{"compound": "SrLaCd2Ge2", "space_group": "P-3m1", "method": "r²SCAN", "cell volume per atom [Å^3/atom]": 26.6}
{"compound": "CGeLu2", "space_group": "P6_3/mmc, hexagonal", "system": "wavelength: 450, thickness: 10", "method": "r²SCAN+rVV10, for the best-conducting or the mean polarisation", "energy ħω_pl of the lowest plasma resonance (highest-conductivity or mean polarisation) [eV]": 16.94}
{"compound": "Li3Rh", "space_group": "P6/mmm, hexagonal", "method": "r²SCAN+D4", "magnetic moment per atom [Bohr magnetons per atom]": 0.14}
{"compound": "Cu2K3S3", "space_group": "P-62m, hexagonal", "method": "r²SCAN", "formation energy [eV per atom]": -0.93}